Q: What does r2SCAN+rVV10 give for the etch step (*Si)2(*SiCl)SiCl + HCl(g) → (*Si)(*SiCl)SiCl2 + *SiH (HCl breaking the Si-Si back bond; biaxially strained by -2%) on Si(100)-(2×1), with one Cl on each dimer atom (1.14 nm² cell)?
A: The length of the new Si-Cl bond in the product is 2.06 Å and the length of the new Si-H bond in the product is 1.49 Å.

Task: estimate the r2SCAN+rVV10 result for the etch step (*O)3SiF + HCl(g) → (*O)2SiClF + *OH (HCl breaking the Si-O back bond) on amorphous SiO2 with a surface concentration of 1.4 free –OH sites/nm² (at the silicon atom that originally has one 1.58 Å Si-F bond and 1.62, 1.64 and 1.66 Å Si-O bonds, losing the 1.66 Å bond, 1.45 nm² per cell) (remark: one patch of a glass that a learned potential made; one site of one small amorphous model; the surface is metastable, as it has a lower form).
Answer: length of the new Si-Cl bond in the product 2.04 Å and length of the new O-H bond in the product 0.96 Å

Q: What does r2SCAN+rVV10 give for the etch step (*N)2(*NH)Si(CF3) + HCl(g) → (*N)2(*NH)SiCl + CHF3(g) (HCl replacing CF3) on β-phase Si3N4 (0001) surface functionalized with NH2 at 6.0 groups/nm² and NH at 6.0 groups/nm² (lateral cell size: 1.50 nm²)?
A: The length of the new Si-Cl bond in the product is 2.10 Å.